* melt-quenched amorphous InGaZnO4 (quench rate 3 K/ps), O atom (bonded to 2 In, 1 Ga and 1 Zn; 2.98 Å from the defect) at an O vacancy holding one H (charge +1; as H on metal; the missing O was bonded to 1 In, 1 Ga and 1 Zn; nearest metals In at 1.7 Å, Ga at 2.1 Å, Zn at 2.2 Å, Zn at 2.8 Å and Ga at 3.0 Å): HSE06 on r2SCAN geometries (remark: such values missed their lab check; a learned potential made the glass) quadrupole coupling C_Q of ¹⁷O 3.73 MHz
* amorphous In-Ga-Zn-O (In:Ga:Zn = 2:1:1), O atom (bonded to 3 In and 1 Zn; to 2 In and 1 Zn without the defect; 3.45 Å from the defect) at an O vacancy (charge 0; the missing O was bonded to 1 Ga and 2 Zn; nearest metals Ga at 1.6 Å, Zn at 1.6 Å, Zn at 2.8 Å, Zn at 3.0 Å and Zn at 3.3 Å): LAK on r2SCAN geometries (remark: such values missed their lab check; a learned potential made the glass) quadrupole coupling C_Q of ¹⁷O -1.30 MHz
* amorphous In-Ga-Zn-O (In:Ga:Zn = 1:1:4), O atom (bonded to 1 Ga and 3 Zn; 3.86 Å from the defect) at interstitial H (charge -1; as H on metal; nearest metals Ga at 1.6 Å, Zn at 2.6 Å, Zn at 2.9 Å, Zn at 3.0 Å and Zn at 3.0 Å): HSE06 on r2SCAN geometries (remark: such values missed their lab check; a learned potential made the glass; usually not the lowest form at this charge; the sign means little, as η is near 1) quadrupole coupling C_Q of ¹⁷O -2.69 MHz
* amorphous In-Ga-Zn-O (In:Ga:Zn = 3:1:2), O atom (bonded to 3 In; 2.55 Å from the defect) at an O vacancy (charge +2; the missing O was bonded to 3 In; nearest metals In at 2.1 Å, In at 2.2 Å, In at 2.6 Å, In at 2.7 Å and Zn at 3.6 Å): HSE06 on r2SCAN geometries (remark: such values missed their lab check; a learned potential made the glass) quadrupole coupling C_Q of ¹⁷O 6.31 MHz
* amorphous In-Ga-Zn-O (In:Ga:Zn = 2:2:1), O atom (bonded to 2 In and 1 Ga; 3.17 Å from the defect) at interstitial H (charge +1; as a hydroxyl; nearest metals Ga at 2.4 Å, Ga at 2.4 Å, In at 2.9 Å, In at 3.1 Å and Ga at 3.1 Å): HSE06 on r2SCAN geometries (remark: such values missed their lab check; a learned potential made the glass) quadrupole coupling C_Q of ¹⁷O -4.08 MHz
* amorphous In-Zn-O with In:Zn = 1:3, O atom (neighbours Zn at 1.88 Å (which has 4 O), Zn at 2.02 Å (5 O), Zn at 2.06 Å (4 O), In at 2.32 Å (4 O); 3.4 Å from the defect) at an O vacancy (charge 0; the missing O was bonded to 1 In and 3 Zn; nearest metals Zn at 1.7 Å, In at 1.9 Å, Zn at 1.9 Å, Zn at 2.2 Å and Zn at 3.0 Å): LAK on r2SCAN geometries (remark: such values missed their lab check; a learned potential made the glass; it may ionize in a larger cell) quadrupole coupling C_Q of ¹⁷O -2.71 MHz, field-gradient asymmetry η 0.47
* amorphous In-Ga-Zn-O (In:Ga:Zn = 1:2:1), O atom (bonded to 2 In, 1 Ga and 1 Zn; 3.05 Å from the defect) at interstitial H (charge +1; as a hydroxyl; nearest metals Ga at 2.4 Å, Zn at 2.7 Å, In at 2.7 Å, Ga at 2.8 Å and In at 3.0 Å): DFT (r2SCAN) (remark: such values missed their lab check; a learned potential made the glass) quadrupole coupling C_Q of ¹⁷O 2.42 MHz, field-gradient asymmetry η 0.30
* amorphous In-Zn-O with In:Zn = 5:1, O atom (bonded to 4 In at 2.08 to 2.27 Å), defect-free, quenched sample 2: HSE06 on r2SCAN geometries (remark: such values missed their lab check; a learned potential made the glass) quadrupole coupling C_Q of ¹⁷O 2.52 MHz
* amorphous In-Ga-O with In:Ga = 2:1, O atom (bonded to 2 In and 1 Ga; 3.47 Å from the defect) at interstitial H (charge +1; as a hydroxyl; nearest metals Ga at 2.3 Å, Ga at 2.5 Å, In at 2.7 Å, In at 3.1 Å and In at 3.3 Å): LAK on r2SCAN geometries (remark: such values missed their lab check; a learned potential made the glass; includes a lasting rearrangement of the glass) quadrupole coupling C_Q of ¹⁷O 4.97 MHz
* amorphous In-Ga-Zn-O (In:Ga:Zn = 4:2:3), O atom (bonded to 1 In and 2 Ga at 1.82 to 2.20 Å), defect-free, quenched sample 3: DFT (r2SCAN) (remark: such values missed their lab check; a learned potential made the glass) quadrupole coupling C_Q of ¹⁷O 5.08 MHz, field-gradient asymmetry η 0.16
* amorphous In-Ga-Zn-O (In:Ga:Zn = 1:3:2), O atom (bonded to 2 Ga and 2 Zn at 1.95 to 2.05 Å), defect-free, quenched sample 1: HSE06 on r2SCAN geometries (remark: such values missed their lab check; a learned potential made the glass) quadrupole coupling C_Q of ¹⁷O -2.20 MHz
* amorphous In-Ga-Zn-O (In:Ga:Zn = 1:1:2), O atom (bonded to 2 In and 2 Zn; 2.77 Å from the defect) at interstitial H (charge +1; as a hydroxyl; nearest metals Zn at 2.5 Å, Zn at 2.6 Å, Zn at 2.6 Å, Zn at 2.9 Å and Zn at 3.0 Å): LAK on r2SCAN geometries (remark: such values missed their lab check; a learned potential made the glass; includes a lasting rearrangement of the glass) quadrupole coupling C_Q of ¹⁷O -3.06 MHz
* Ga2O3 in the amorphous state, O atom (bonded to 3 Ga; 3.31 Å from the defect) (the lower in coupling of 2 such) at an O vacancy holding one H (charge -1; as H on metal; the missing O was bonded to 3 Ga; nearest metals Ga at 1.7 Å, Ga at 1.9 Å, Ga at 2.3 Å, Ga at 3.4 Å and Ga at 3.6 Å): HSE06 on r2SCAN geometries (remark: such values missed their lab check; a learned potential made the glass; metals trap two of the electrons, and in HSE06 such forms are almost never as stable as charge +1) quadrupole coupling C_Q of ¹⁷O 5.45 MHz
* amorphous In2O3, O atom (of a hydroxyl; neighbours In at 2.18 Å (which has 6 O), In at 2.23 Å (5 O), In at 2.36 Å (6 O); H at 0.984 Å; 0.98 Å from the defect) at interstitial H (charge +1; as a hydroxyl; nearest metals In at 2.5 Å, In at 2.6 Å, In at 2.9 Å, In at 3.1 Å and In at 3.3 Å): DFT (r2SCAN) (remark: such values missed their lab check; a learned potential made the glass; the structure isn't a minimum in HSE06) quadrupole coupling C_Q of ¹⁷O -5.85 MHz, field-gradient asymmetry η 0.75
* amorphous In-Ga oxide (In:Ga = 1:5), O atom (bonded to 3 Ga at 1.85 to 1.97 Å), defect-free, quenched sample 2: r2SCAN with semicore states (remark: such values missed their lab check; a learned potential made the glass) quadrupole coupling C_Q of ¹⁷O 7.42 MHz
* amorphous In-Ga-Zn-O (In:Ga:Zn = 4:1:1), O atom (bonded to 3 In and 1 Zn; 3.10 Å from the defect) at interstitial H (charge -1; as H on metal; nearest metals In at 1.9 Å, In at 2.2 Å, In at 2.5 Å, In at 2.6 Å and Zn at 3.2 Å): DFT (r2SCAN) (remark: such values missed their lab check; a learned potential made the glass; usually not the lowest form at this charge; includes a lasting rearrangement of the glass; the sign means little, as η is near 1) quadrupole coupling C_Q of ¹⁷O 1.83 MHz, field-gradient asymmetry η 0.93